HSE06 on r2SCAN+rVV10 geometries gives rutile TiO₂ with 1 Ti replaced by Al and 1 by Sb in a supercell of 16 formula units (lowest arrangement found, stress-free, space group Fmm2) (remark: not checked against measurements) a theoretical E_gap of 3.4 eV.

PBEsol + Kubo-Greenwood gives amorphous-phase NiSi (simulated melt quench, clamped nuclei) (remark: the same calculation in r2SCAN missed its lab check on glasses; a learned potential made the glass) a resistivity at 0 K of 161 uOhm cm.

CCSD(T)//ωB97X-D3(BJ) gives the gas-phase dissociative ionization e⁻ + Al(PH3) → Al⁺ + PH3 + 2 e⁻ (remark: not checked against measurements) a minimum energy thermochemically required for the reaction at 0 K of 6.23 eV.

HSE06 on r2SCAN geometries predicts that an O atom (neighbours Ga at 1.94 Å (which has 3 O), Zn at 1.94 Å (5 O), In at 2.18 Å (6 O), In at 2.20 Å (6 O); 3.75 Å from the defect) at an O vacancy holding one H (charge -1; as H on metal; the missing O was bonded to 1 In, 2 Ga and 1 Zn; nearest metals Ga at 2.0 Å, Zn at 2.0 Å, Ga at 2.2 Å, In at 2.4 Å and Zn at 3.3 Å) in InGaZnO₄ in the amorphous state (remark: such values missed their lab check; a learned potential made the glass; it may ionize in a larger cell; metals trap two of the electrons, and in HSE06 such forms are almost never as stable as charge +1) has a ¹⁷O quadrupole coupling C_Q (eQV_zz/h) of -2.54 MHz and an asymmetry parameter η of the electric field gradient tensor of 0.45.

r2SCAN gives polar orthorhombic (Pca21) ZrO2 with Sr on 6.25% of the cation sites and compensating vacancies on 3.12% of the O sites ((001) film at -2% biaxial strain, one quasi-random Zr30Sr2O62 cell) (remark: not checked against measurements) a tr(ε^S)/3 (static, relative) of 24.6, a low-frequency dielectric constant along the growth direction at constant strain of 28.7, a mean high-frequency relative permittivity of 4.91, a static dielectric tensor component ε11 at fixed strain, with 1 along the long axis a of 21.2, an εb at fixed strain (static) of 23.8 and a static dielectric constant along the polar c axis at fixed strain of 28.7.

r2SCAN+rVV10 gives the reaction Y* + F* + HCl(g) → YCl* + HF(g) at a top Y atom (originally bonded to 8 F) on YF₃ surface with (010) orientation (surface area of 1.66 nm² per cell) (remark: not checked against measurements) a reaction energy of the ligand uptake step of 0.12 eV.

harmonic transition-state theory on r2SCAN+rVV10//rev-vdW-DF2 gives SiH transfer from adsorbed cyclo[CH(SiH)CHCHCHCH] to the Si-terminated (101̄1) surface of hexagonal MoSi₂ to leave adsorbed Cp (remark: the same calculation in rev-vdW-DF2 missed its lab check on barriers) a log10 of the rate constant of the forward reaction in s⁻¹ at 200 °C of 4.5, a log10 of the rate constant of the forward reaction in s⁻¹ at 300 °C of 6.2, a log10 of the rate constant of the forward reaction in s⁻¹ at 400 °C of 7.3 and a common logarithm of the rate constant of the back reaction in s⁻¹ per site, at 300 °C and unit coverages of 7.8.

LC-ωPBE-D3(BJ)/SMD//B3LYP-D4 predicts that hydrolysis of the Si–N bond in the silicon nitride cluster model Si(OH)₃-N(SiH₃)₂ by water in aqueous solution (associative reaction in pure water with 3 more waters included explicitly) (remark: this method missed its lab check) has a Gibbs free energy of the reactant complex relative to the separated reactants at 25 °C of 9.8 kJ mol⁻¹, a Gibbs free energy of the first intermediate (adduct) relative to the separated reactants at 25 °C of 98.0 kJ mol⁻¹, a ΔG(separated reactants → TS2) at 25 °C (H transfer) of 97.5 kJ mol⁻¹, a Gibbs free energy change from the separated reactants to the second intermediate, an adduct, at 25 °C of 49.7 kJ mol⁻¹, a relative Gibbs energy of TS3 (Si-N scission, 25 °C, separated reactants = 0) of 52.2 kJ mol⁻¹ and a Gibbs energy ΔG of the post-reactive complex relative to the reactants at infinite separation (25 °C) of -7.6 kJ mol⁻¹.

HSE06 predicts that a regular Si-Si bond with added F near the interface of Si4O5N2 on Si(001) (at a depth of 1.0 Å in the Si from interface 1) (remark: one site in one model) has a total spin magnetisation in charge state +1 of 0.00 μB, a d(F–Si), shortest bond of the F atom, q = +1 of 1.655 Å and a net atomic charge on the F atom from IAO population analysis, charge state +1 of -0.51 e.

ωB97M-V//ωB97X-D3(BJ) gives the gas-phase dissociative ionization e⁻ + ZnCl(OSiH3) → ZnCl + SiH3O⁺ (rearranged) + 2 e⁻ (remark: not checked against measurements) a minimum energy thermochemically required for the reaction at 0 K of 10.48 eV.

r2SCAN predicts that clean, atomically flat fcc Cu(210) (primitive surface unit cell) (remark: not checked against measurements) has a proportion of electrons scattered into another band on reflection of 0.00.

ωB97M-V//ωB97X-D3(BJ) predicts that removal of a neutral C₂H₄ fragment from Ru(C₂H₄)(CO)⁺ in vacuum to leave Ru(CO)⁺ (remark: not checked against measurements; unsure, as CCSD(T) disagrees) has a fragmentation energy at 0 K of 1.90 eV.

transition-state theory on r2SCAN+rVV10 gives the reaction [C4H7O]* + MoCl5 → Cl* + [C4H7O]MoCl4* at a full inhibitor layer of butanal (bound by butanal → C4H7O* + ½ H2; 3.8 per nm²) on bare Ru(0001) slab (cell footprint 1.57 nm², gas pressure set to 10 Pa) (remark: not checked against measurements; from a constrained structure, not a true saddle; the rate leaves out the wait in a deeper state, so may be far too fast; the top may be a constrained point on the way into the layer; with estimated vibrations) a lg(k_rev/s⁻¹), T = 400 °C of -2.3 and a log10 γ (γ = reaction probability per collision) at 400 °C of 0.0.

transition-state theory on optB88-vdW//r2SCAN+rVV10 gives WCl5 adsorbed on a full inhibitor layer of aniline (bound by aniline → C6H6N* + ½ H2; 2.0 per nm²), less one molecule per cell, on bare W(110) (1.48 nm² cell, gas at 10 Pa) (remark: not checked against measurements; with estimated vibrations) a log10 of the equilibrium fractional coverage by the intact molecule at 400 °C, ignoring reactions of 0.0.

DD-PBE0 on HSE06 geometries predicts that the point defect Zn_Ga in monoclinic Ga₂O₃ (charge 0, spin 1/2, on the Ga site with 4 O at a mean 1.84 Å, about Cs symmetry, nucleus: Ga with 6 O at 1.88 to 2.10 Å, 4.35 Å from the atom with the most spin, mean of 2 alike) has an atomic spin population (Voronoi partitioning) of 0.000 electrons.

HSE06 on r2SCAN+rVV10 geometries predicts that antipolar Pbca-Hf₀.₅Zr₀.₅O₂ with 6.25% of the host cations replaced by gadolinium and 1.56% of the oxygen sites left vacant to compensate (film constrained in plane to the (001) net of the polar phase, biaxially strained by 0%, own lowest-energy orientation, alloy modeled by one Hf₁₅Zr₁₅Gd₂O₆₃ SQS) (remark: not checked against measurements; 4f levels left out) has a theoretical E_gap (counting any defect levels) of 5.0 eV.

r2SCAN on r2SCAN+rVV10 geometries predicts that the reaction Ta-O + HF → Ta-F + H-O of one molecule with one Ta-O bond in Ta₂O₅ in the amorphous state (for one 1.89 Å Ta–O bond selected for low product energy, attacked Ta coordinated by 6 O, leaving O by 2 Ta, Ta–O–Ta angle 151°) (remark: the same calculation in r2SCAN+rVV10 missed its lab check on reaction energies; a learned potential made the glass; other bonds change too; the search is unsure in glasses with a metal; the molecule splits at another bond first; the attacked bond doesn't fully break) has an overall reaction energy from the free gas molecule and guest-free glass to the product (negative if downhill) of -1.20 eV.

r2SCAN gives HfO₂ (space group P2₁/c) (baddeleyite form with β = 100° and a < b < c, compressive strain applied along [001], remaining strain components free to relax) an elastic strain energy per atom under a compressive strain of 0.8% of 0.5 meV atom⁻¹, an elastic strain energy per atom under a compressive strain of 2% of 2.9 meV atom⁻¹, an elastic strain energy per atom under a compressive strain of 4% of 11.3 meV atom⁻¹, an elastic strain energy per atom under a compressive strain of 6% of 25.2 meV atom⁻¹, an elastic strain energy per atom under a compressive strain of 8% of 44.5 meV atom⁻¹ and an elastic strain energy per atom under a compressive strain of 10% of 68.9 meV atom⁻¹.

r2SCAN+rVV10 gives a free-standing (11-20) film of 3 cation layers cut from hexagonal (P-3m1) La2O3 (Miller indices referred to a 3.9 × 3.9 × 6.1 Å cell, clean surface) (remark: not checked against measurements; the k-mesh can miss a band edge) an electron affinity E_vac − EC (bulk EC, avg. of both faces) of 0.24 eV.

ωB97M-V//ωB97X-D3(BJ) predicts that gaseous TaF3Cl2 (name: dichlorotrifluorotantalum) has a Ta(5d) character of the attached electron's orbital at the anion's equilibrium geometry of 68 %, a Cl(3p) character of the attached electron's orbital at the anion's equilibrium geometry of 15 %, a F(2p) character of the attached electron's orbital at the anion's equilibrium geometry of 8 %, a contribution from outside the free atoms' occupied shells to the extra electron's orbital in the optimised anion of 9 % and a r.m.s. radius of the attached electron's orbital in the geometry-optimised anion of 1.6 Å.

r2SCAN-D4//ωB97X-D3(BJ) gives the reactant-side complex in the gas-phase protolytic ligand exchange RhCl(CO)₂ + (CH₃)₂NNH₂ → Rh(CH₃N(CH₃)NH)(CO)₂ + HCl (in the singlet electronic state) (remark: not checked against measurements) a ΔH(298 K) relative to separated reactants of -161.1 kJ mol⁻¹.

rev-vdW-DF2 predicts that the band of the bend of NH bonded to two Si (the lower in wavenumber of 2 such; one mode per cell) at the reacting site before the step N-H* + SiMe3Cl → N-SiMe2Cl* + CH4 on (0001) surface of β-Si₃N₄ bearing 6.0 NH₂ and 6.0 NH per square nanometer (in-plane cell area of 1.5 nm²) (remark: such values missed their lab check in r2SCAN+rVV10; less sure, as it couples to atoms that were held) has a harmonic frequency of 781 cm^-1.

HSE06 gives wurtzite Al0.67Sc0.33N with As on 2.08% of the anion sites (stress-free, one quasi-random Al32Sc16N47As cell, single domain) (remark: not checked against measurements) a stiffness coefficient C11 of 307 GPa, a stiffness coefficient C12 of 148 GPa, a stiffness coefficient C13 of 127 GPa, a stiffness coefficient C33 of 216 GPa and a stiffness coefficient C44 of 101 GPa.

ωB97M-V/SMD//B3LYP-D4 with 12 explicit outer waters predicts that the aqueous half-reaction [MoO3F2(H2O)]²⁻ + H⁺ + e⁻ ⇌ [MoOF2(OH)3]²⁻ (remark: the method's mean absolute error on like measurements is 0.19 V) has a standard potential E° vs. SHE of 0.19 V.

transition-state theory on HSE06-D3(BJ)//r2SCAN+rVV10 gives the reaction Mo(CO)5* + H2 → Mo(CO)4(H2)* + CO on hydroxylated monoclinic ZrO2(-111), with 4.5 bridging OH per nm², carrying the product of Mo(CO)6 → Mo(CO)5* + CO (cell footprint 1.33 nm², gas pressure set to 10 Pa) (remark: not checked against measurements; the ligand could probably leave far faster unaided) a log k (base 10, k in s⁻¹) for the surface reaction from the adsorbed state at 250 °C of 3.4.

rev-vdW-DF2 on r2SCAN+rVV10 geometries gives one Ru atom on free-standing monolayer 1H-MoS2 with a 21.8° tilt boundary of pentagons and heptagons, with S-S bonds (remark: not checked against measurements; assumes that the spin changes freely; leaving the opening costs more) a through-sheet diffusion barrier from the deepest site of 1.40 eV.

ωB97M-V/SMD//B3LYP-D4 with no outer waters gives RuO₄(OH)⁻ (aq) (distorted trigonal bipyramidal, singlet) a smallest Ru–O(oxo) WBI of 1.27, a highest WBI among the Ru–oxo bonds of 1.30 and a Ru–OH Wiberg bond index of 0.26.

r2SCAN+rVV10 predicts that the reaction Si3H8(g) + H* → SiH3* + Si2H6(g) (exchange with a surface group; the molecule's Si atom gives one of its own H atoms to the leaving group, and takes the surface's) at a surface Si atom on H-terminated Si(001)-(2×1) under −3.0% in-plane strain (A = 2.22 nm² per surface cell) (remark: not checked against measurements) has an E_ads of the unreacted molecule (negative = bound) of -0.38 eV, an E(separated products) − E(separated reactants) of -0.22 eV, an energy of the adsorbed products relative to the separated reactants, before desorption of -0.50 eV and a desorption energy of the gaseous product of 0.28 eV.

r2SCAN+rVV10 predicts that polar orthorhombic (Pca21) Hf0.5Zr0.5O2 with Y on 6.25% of the cation sites, Ge on 3.12% of the cation sites and compensating vacancies on 1.56% of the O sites (stress-free, one quasi-random Zr15Hf14Y2GeO63 cell, uniform polarization reversal with the polar and spacer layers swapping roles) (remark: not checked against measurements) has a transition-state energy for polarization switching, relative to the initial polar state of 39.5 meV per formula unit, an energy of the switched state relative to the initial state, with the dopant sites unchanged of 22.6 meV per formula unit and a spontaneous polarization Ps (half the switched charge along c) of 45.8 μC/cm².

LDA predicts that Mg-Ta co-doped wurtzite AlN with 25% Mg and 12.5% Ta on the cation sites ((0001) film, εxx = εyy = +1%, single SQS cell (Al₃₀Mg₁₂Ta₆N₄₈)) (remark: not checked against measurements) has a longitudinal acoustic velocity along c (open circuit) of 7.51 km/s.

PBEsol predicts that O diffusion along the coincidence interface of Mo(110) with Ti-terminated TiN(111) (14:13 coincidence cell, rotation angle 0.8°, TiN strained by 0.2% and -2.7%) (remark: the same calculation in r2SCAN missed its lab check; an idealized interface) has an interstitial O migration energy along [1̄11] of 1.69 eV and an interstitial O migration energy along [11̄2] of 1.69 eV.

CCSD(T)//ωB97X-D3(BJ) predicts that the capture of a free electron by vapor-phase SiH₂(C₂H₄) with dissociation to SiH₂⁻ + C₂H₄ (remark: not checked against measurements) has a minimum energy thermochemically required for the reaction at 0 K of 0.79 eV.